compound; case; theory; remark; total stretching-mode intensity IIR before the reaction step (surface-normal field) [km/mol]
hydroxylated m-HfO2(-111) surface (OH coverage: 2.3 nm⁻² terminal, 2.3 nm⁻² bridging); those unreacted O-H bonds that were held in place (4 per cell) around the step O-H* + AlMe3 → O-AlMe2* + CH4, cell area 1.3 nm²; finite-field PBEsol; "not checked against measurements; each bond is taken as a local mode"; 104